Task: estimate the r²SCAN-D4//ωB97X-D3(BJ) result for the gas-phase dissociative electron attachment e⁻ + thd → (CH3)3CCCHC(O)C(CH3)3 + O⁻ (parent molecule: the neutral radical of the 2,2,6,6-tetramethyl-3,5-heptanedionato ligand) (remark: not checked against measurements).
Answer: thermodynamic energy threshold E_thr at 0 K 3.89 eV

Task: estimate the HSE06 on r²SCAN geometries result for an extra Cu atom in amorphous HfAl2O5 (mean over cells' lowest sites) (remark: not checked against measurements; a learned potential made the glass).
Answer: (2+/1+) level relative to the valence band maximum 2.24 eV

Task: estimate the r²SCAN+rVV10 result for SiMe3(OH) adsorbed on amorphous Al2O3 with 7.2 OH per nm² (molecular adsorbate, areal density 0.90 nm⁻²) (remark: one small patch, and a learned potential made the glass; the surface is metastable, as it has a lower form).
Answer: total Bader charge summed over the adsorbate atoms, net of nuclear charge 0.02 e and shift in the local vacuum level above the surface upon adsorption -0.83 eV

Q: What does HSE give for an O atom occupying a P lattice site (O_P) in InP (indium(III) phosphide) (charge 0, spin 1/2, about Td symmetry, nucleus: P with 4 In at 2.56 Å, 7.23 Å from the atom with the most spin, mean of 12 alike, the higher in isotropic coupling's size of 2 such) (remark: the isotropic part lacks core polarization)?
A: The ³¹P principal hyperfine coupling constant (smallest in magnitude) is 2.71 MHz, the ³¹P A-tensor principal component of second-largest magnitude is 3.13 MHz and the largest-magnitude principal value of the ³¹P hyperfine tensor is 4.19 MHz.

Task: estimate the scalar-relativistic PBE0 result for the Rh–Xe pair (neutral atoms, isolated) (lowest-lying state found, central collision (b = 0), energy in the centre-of-mass frame) (remark: not checked against measurements).
Answer: minimum approach distance at an energy of 1000 eV 0.720 angstrom and minimum approach distance at an energy of 3000 eV 0.520 angstrom

Q: What does DD-r²SCAN give for Al on Ti's site next to N on O's site in anatase TiO2 (space group I41/amd) (in its lowest form at each charge) (remark: not checked against measurements)?
A: The relaxation volume for q = +1, E_F at the VBM is 8.8 Å³ and the relaxation volume (charge state +1, electron reservoir at the CBM) is 8.5 Å³.

Task: estimate the LAK on r²SCAN geometries result for a Zn atom (neighbours O at 1.93, 1.96, 2.16 and 2.30 Å; H at 1.65 Å; nearest metal Zn at 2.95 Å; 1.65 Å from the defect) at an O vacancy holding two H (charge +2; as one H on metal and a hydroxyl; the missing O was bonded to 1 In and 3 Zn; nearest metals Zn at 1.8 Å, In at 2.0 Å, Zn at 2.4 Å, Zn at 2.4 Å and In at 3.6 Å) in amorphous mixed oxide of indium, gallium and zinc in the atomic proportions 5:1:6 (remark: such values missed their lab check; a learned potential made the glass; includes a lasting rearrangement of the glass).
Answer: ⁶⁷Zn C_Q -21.5 MHz and EFG asymmetry parameter η 0.31

Q: What does ωB97X-D3(BJ) give for gaseous IrMe (name: methyliridium)?
A: The Ir–C interatomic distance is 1.993 angstrom.